First-principles data

SnAuSe2 (R-3m) was studied in r²SCAN+rVV10, where its gold 5d density of states at the Fermi energy per eV per gold atom equals 0.097, its tin 5s density of states at the Fermi energy per eV per tin atom equals 0.50, its tin 5p density of states at the Fermi energy per eV per tin atom equals 0.025 and its selenium 4p density of states at the Fermi energy per eV per selenium atom equals 0.51.

Al8Ag3Ca3 (Immm) was studied in DFT-r2SCAN, where its calcium 3d density of states at the Fermi energy per eV per calcium atom equals 0.30, its silver 4d density of states at the Fermi energy per eV per silver atom equals 0.039 and its aluminum 3p density of states at the Fermi energy per eV per aluminum atom equals 0.25.

Within DFT-r2SCAN, HfIr7 (Fm-3m) is found to have a hafnium 5d density of states at the Fermi energy per eV per hafnium atom of 0.18 and an iridium 5d density of states at the Fermi energy per eV per iridium atom of 0.60.

Within DFT-r2SCAN, AcRePO (P4/nmm) is found to have an actinium 6d density of states at the Fermi energy per eV per actinium atom of 0.075, an actinium 5f density of states at the Fermi energy per eV per actinium atom of 0.021, a rhenium 5d density of states at the Fermi energy per eV per rhenium atom of 1.03, a phosphorus 3p density of states at the Fermi energy per eV per phosphorus atom of 0.11 and an oxygen 2p density of states at the Fermi energy per eV per oxygen atom of 0.015.

Within DFT-r2SCAN, Sc4GeSbSe2 (P2/m) is found to have a scandium 3d density of states at the Fermi energy per eV per scandium atom of 0.45, a germanium 4s density of states at the Fermi energy per eV per germanium atom of 0.002, a germanium 4p density of states at the Fermi energy per eV per germanium atom of 0.071, an antimony 5s density of states at the Fermi energy per eV per antimony atom of 0.002, an antimony 5p density of states at the Fermi energy per eV per antimony atom of 0.072 and a selenium 4p density of states at the Fermi energy per eV per selenium atom of 0.044.

Ni5GaP (P4/mmm) was studied in DFT-r2SCAN, where its nickel 3d density of states at the Fermi energy per eV per nickel atom equals 0.14, its gallium 4s density of states at the Fermi energy per eV per gallium atom equals 0.029, its gallium 4p density of states at the Fermi energy per eV per gallium atom equals 0.096 and its phosphorus 3p density of states at the Fermi energy per eV per phosphorus atom equals 0.084.

Within DFT-r2SCAN, Pt4IrFe3 (Pmma) is found to have an iron 3d density of states at the Fermi energy per eV per iron atom of 0.47, an iridium 5d density of states at the Fermi energy per eV per iridium atom of 1.02 and a platinum 5d density of states at the Fermi energy per eV per platinum atom of 0.37.

U2MgK2Te6 (C2/m) was studied in r²SCAN+rVV10, where its uranium 6d density of states at the Fermi energy per eV per uranium atom equals 0.045, its uranium 5f density of states at the Fermi energy per eV per uranium atom equals 0.65, its tellurium 5s density of states at the Fermi energy per eV per tellurium atom equals 0.003 and its tellurium 5p density of states at the Fermi energy per eV per tellurium atom equals 0.041.